With r²SCAN, we obtain for ordered Ga₀.₅Sc₀.₅N (R3m) (on the lattice of GaAlN2) an average electron effective mass of 0.28 mₑ. Calculations on wurtzite ZnSe (P6₃mc) (at 2 GPa) with mBJ yield an average electron effective mass of 0.20 mₑ. When ZnSe (F-43m) at ambient pressure is measured, the electron mass is 0.134 m_e (conduction band edge). With GGA-PBEsol, we obtain for ScInN2 (R-3m) (+1.8% shear strain between [0001] and [1-100]) an average electron effective mass of 0.70 mₑ. With GGA-PBEsol, we obtain for Tl₃TaO₄ (I4̄3m) an average electron effective mass of 0.44 mₑ. Calculations on GaAl₂P₂As (I4̄m2) with r²SCAN (remark: doubtful) yield an average electron effective mass of 0.35 mₑ. Calculations on β-Li₃Sb (-1.6% uniaxial strain along [110]) with GGA-PBEsol (remark: doubtful: the result may have an error that comes from the set-up or the analysis) yield an average electron effective mass of 0.37 mₑ. With MS2, we obtain for ordered Mg₀.₅Zn₀.₅S₀.₅Se₀.₅ (P3m1) (at 1.5 GPa) an average electron effective mass of 0.20 mₑ. With GLLB-SC, we obtain for HfPtSi (F-43m) an average electron effective mass of 0.91 mₑ. With r²SCAN, we obtain for Cs₂AgSbCl₆ double perovskite (Fm3̄m) (at 2 GPa) an average electron effective mass of 0.36 mₑ. Calculations on K₂PdC₂ (P3̄m1) (+1% uniaxial strain along [0001]) with GLLB-SC yield an average electron effective mass of 0.48 mₑ. Calculations on 3C-SiC (F4̄3m) (+1.2% uniaxial strain along [110]) with GGA-PBEsol (remark: doubtful: the result may have an error that comes from the set-up or the analysis) yield an average electron effective mass of 0.29 mₑ. In the lab, unstrained SiC (3C, F-43m) shows an electron mass of 0.32 m_e (conductivity). Calculations on AlBN₂ (P4̄m2) (+4.5% shear strain between [001] and [100]) with TPSS yield an average electron effective mass of 0.41 mₑ.